Calculated properties

When BaPd4Ge4 in I422 (compare: mixture) is calculated with PBEsol against the same mixture, the energy in PBEsol above the mixture of its competing phases is 37 meV per atom.